Computed values

* CsCl-type MnHg (Pm-3m): PET-OMat-S (machine-learned potential) (remark: not the ground state) bulk modulus K 81 GPa
* orthorhombic SiGe (Pmma): GFN1-xTB (tight binding) bulk modulus K 77 GPa
* MgCd3Te4 (P3m1): revPBE bulk modulus K 29 GPa
* tetragonal TiMoN2 (P4/mmm): DFT (PBEsol) bulk modulus K 332 GPa
* InAl3AsSb3 (R3m): SevenNet-l3i5 (machine-learned potential) bulk modulus K 47 GPa
* PtAg3Sn4 (P2/m): PET-OMAD-S (machine-learned potential) bulk modulus K 79 GPa
* beta1-K2ThF6: DFT (PBEsol) bulk modulus K 47 GPa
* Sc2Cl3Br3 (R3): PBE+D3(BJ) bulk modulus K 15 GPa
* tetragonal Bi2TiAlO6 (P4/mmm): MACE-MPA-0 (machine-learned potential) bulk modulus K 159 GPa
* Ga2LuAlO6 (R3): MACE-MPA-0 (machine-learned potential) bulk modulus K 177 GPa
* monoclinic ZrTa3Si4 (Pm): PET-OMat-S (machine-learned potential) bulk modulus K 186 GPa
* Fe14CoNi (Cmmm): MACE-MPA-0 (machine-learned potential) bulk modulus K 200 GPa
* SC16 AlAs: DFT (PBEsol) bulk modulus K 72 GPa; vs experiment: AlAs (zincblende, F-43m): bulk modulus 77.9 GPa
* cubic SbO (Pm-3m): MACE-MPA-0 (machine-learned potential) bulk modulus K 120 GPa
* cubic TaW (Pm-3m): DFT (PBE) bulk modulus K 247 GPa
* trigonal Cd2Zn2S3Se (P3m1): SevenNet-0 (machine-learned potential) bulk modulus K 57 GPa
* Heusler NbRu2Al: DFT (PBE) bulk modulus K 232 GPa
* rhombohedral ZrSiGeC (R3m): PET-OMAD-S (machine-learned potential) bulk modulus K 110 GPa
* FeCo3PtNi3 (P4mm): EAM (force field) bulk modulus K 179 GPa
* wurtzite AlN (P63mc): DFT (PBE) bulk modulus K 195 GPa; vs experiment: bulk modulus 208 GPa (wurtzite)
* tetragonal Y4Ga3AlN8 (P-4): PET-MAD-S 1.6 (machine-learned potential) bulk modulus K 143 GPa
* monoclinic In2NbSbO8 (Cm): DFT (PBEsol) bulk modulus K 153 GPa
* trigonal MgZn3S3Te (P3m1): DFT (PBEsol) bulk modulus K 63 GPa
* Nb2S3Te (Pmn21): PBE+D3(BJ) bulk modulus K 47 GPa
* K3W4O12 (Im-3m): PET-OMAD-S (machine-learned potential) bulk modulus K 217 GPa
* Au2O3 (Fdd2): DFT (PBE) bulk modulus K 83 GPa
* trigonal MnWPAs (P3m1): MACE-MPA-0 (machine-learned potential) (remark: not the ground state) bulk modulus K 171 GPa
* rhombohedral MgPb (R-3m), constrained to the InPb lattice: DFT (PBE) bulk modulus K 23 GPa
* CoCuIn (P3m1): MACE-MPA-0 (machine-learned potential) bulk modulus K 118 GPa
* zinc-blende SnGe: DFT (PBE) bulk modulus K 46 GPa
* orthorhombic InGa2AlSb4 (Pmm2): DFT (PBEsol) bulk modulus K 50 GPa
* tetragonal Cd2ZnN2 (I4/mmm): DFT (PBEsol) bulk modulus K 111 GPa